First-principles data

## interstitial O at the asymmetric 35.4° grain boundary (1 -4 1)/(-11 -4 5) (Σ27) in fcc Ir, site ranked 2 of 123 from the most stable by a learned potential, 1.06 solute atoms per nm²
DFT-PBEsol results
remark: not checked against measurements; the solute changed the boundary's structure
energy of segregation from the most favorable bulk Ir site (negative for exothermic segregation): -2.73 eV